Simulation summary

## C5Me5H adsorbed on α-cristobalite SiO2(101) with 4.9 single silanols per nm², not dissociated, surface concentration 0.61E14 cm-2
ωB97M-V//r2SCAN+rVV10 results
remark: the same calculation in r2SCAN+rVV10 missed its lab check
adsorption energy (negative if bound): -0.87 eV

## gaseous CF3OO⁺, triplet, in loosely held pieces, cation of: trifluoromethylperoxyl radical
ωB97X-D3(BJ) results
Hirshfeld charge on each F atom: 0.13 e
Hirshfeld charge on the C atom: 0.51 e
least positive Hirshfeld charge on one O atom: -0.01 e
most positive Hirshfeld charge on one O atom: 0.11 e
Hirshfeld spin population on each F atom: 0.01
Hirshfeld spin population on the C atom: 0.02

## gaseous MoCl4(NCMe), name: (acetonitrile)tetrachloromolybdenum
r2SCAN-D4//ωB97X-D3(BJ) results
remark: the singlet is spin-contaminated, so the true gap is probably about twice this
electronic energy of the singlet relative to the triplet: 0.37 eV

## step Ti(CH3)Br3* + H* → TiBr3* + CH4* on the Al-terminated γ-TiAl(110) surface
r2SCAN+rVV10//rev-vdW-DF2 results
remark: this method puts whole depositions too far uphill; the energy of spin polarization is rev-vdW-DF2's; the slab's lower magnetic state isn't used
reaction energy (each species adsorbed separately): 0.32 eV

## bare Mo(110), one impact of a neutral 5 eV H atom, incident along the normal, on a line that passes 0.87 Å from Mo at the top and 0.84 Å from Mo 2.1 Å below the top, slab at 0 K
r2SCAN molecular dynamics results
remark: the total energy wasn't well conserved; one trajectory, not a mean; leaves out the loss to the electrons, which may be larger
greatest recoil energy of any of the slab's Mo atoms: 0.11 eV

## freestanding (010)-oriented monoclinic HfO2 (P21/c) thin film with a thickness of 6 cation layers, +3% equibiaxial strain, adsorbate-free
one-shot HSE06 on r2SCAN+rVV10 orbitals and geometries results
remark: this method missed its lab check; the k-mesh can miss a band edge
ionisation energy (from the bulk band edge, mean of both faces): 8.98 eV

## amorphous In-Ga-Zn oxide (In:Ga:Zn = 1:4:1), H atom (of a hydroxyl; nearest O at 0.994 and 1.70 Å; its O has Ga at 1.86 Å (which has 4 O), In at 2.11 Å (5 O)) at interstitial H (charge -1; as a hydroxyl; nearest metals Ga at 2.4 Å, In at 2.4 Å, Ga at 2.6 Å, Ga at 2.7 Å and Ga at 3.3 Å)
HSE06 on r2SCAN geometries results
remark: such values missed their lab check, which had only other elements; a learned potential made the glass; metals trap two of the electrons, and in HSE06 such forms are almost never as stable as charge +1; includes a lasting rearrangement of the glass
quadrupole coupling C_Q of ²H: 0.209 MHz
field-gradient asymmetry η: 0.13

## polar Pca2₁ orthorhombic ZrO2, (111) film, biaxial strain ε = +3%, lowest-lying unconstrained +P to −P path found, 32 f.u.
r2SCAN+rVV10 results
volume per cation site (at the transition state): 34.70 Å³
computed band gap (at the transition state): 4.6 eV

## NH3 on Ru(10-15)
detailed balance with unit sticking on optB88-vdW//rev-vdW-DF2 results
remark: the same calculation in rev-vdW-DF2 missed its lab check on binding energies
log10 of the desorption rate constant in s⁻¹ (200 °C): 1.9
log10 of the desorption rate constant in s⁻¹ (300 °C): 4.1
log10 of the desorption rate constant in s⁻¹ (400 °C): 5.7

## extra O atom at an interstitial site near the amorphous HfO2/amorphous InGaZnO4 interface, 0.5 Å into the amorphous HfO2 from interface 1, bonded to 1 Hf + 1 O + 1 Zn at charge 0, bonded to 1 Hf + 1 In + 1 Zn at charge -2, Fermi level at the VBM of amorphous InGaZnO4, against O2 molecules
r²SCAN results
remark: one site in one model; not checked against measurements
formation energy (charge 0): 0.35 eV

## gaseous PGMEA, name: 1-methoxy-2-propyl acetate
PBE0-D3(BJ)//ωB97X-D3(BJ) results
remark: not checked against measurements
adiabatic ionization energy (the cation is rearranged): 8.15 eV

## WC in P-6m2, Ni migration by the vacancy mechanism, on C's site, paired with a vacancy of C, rich limits set by the pure elements or spontaneous vacancies, ignoring other compounds
optB86b-vdW on r2SCAN geometries results
remark: the same calculation in r2SCAN missed its lab check; diffusion in real samples may be far faster
activation energy of diffusion with equilibrium vacancies (W-rich): 4.30 eV
activation energy of diffusion with equilibrium vacancies (C-rich): 4.79 eV